DFT results

K4InTaCl12 in No. 166, biaxial ε∥ = +1.5%, (0001) plane; DFT-PBEsol; strain normal to the (0001) plane: -1.004 %
Sn2GeSe6 in P-31m, -1.2% biaxial strain in the (0001) plane; r2SCAN+D3(BJ); strain normal to the (0001) plane: 0.923 %
GaAlNAs in P3m1, +1% biaxial strain in the (0001) plane; DFT-PBEsol; strain normal to the (0001) plane: -0.534 %
MnFe2 in No. 164, biaxial ε∥ = +1.5%, (0001) plane; DFT-PBE; strain normal to the (0001) plane: -0.842 %
diantimony tritelluride in No. 166, biaxial ε∥ = -0.5%, (0001) plane; PBE+D3(BJ); strain normal to the (0001) plane: 0.527 %
ordered MgSe0.25Te0.75 in No. 156, biaxial ε∥ = +1%, (0001) plane; DFT-PBE; strain normal to the (0001) plane: -0.864 %
ordered WSe1.75Te0.25 in No. 156, biaxial ε∥ = -1%, (0001) plane; PBE+D3(BJ); strain normal to the (0001) plane: 0.396 %
Y2Sc2GaN5 in R3m, -2% biaxial strain in the (0001) plane; DFT-PBEsol; strain normal to the (0001) plane: 1.036 %